Within AM05, RuPd2NiGe2 (P-4m2) (+0.5% biaxial strain in the (001) plane) is found to have a mean density of states in a window of roughly ±0.2 eV centred on EF of 0.762 states/eV per atom.